Calculations on the Ti5Al2C3(0001) [R-3m]/AlN(10-10) [P6_3mc] interface, coincidence cell 4 with r2SCAN+rVV10 (remark: this method failed a lab check: work of separation) yield a work of separation W_sep of 3.01 J/m^2.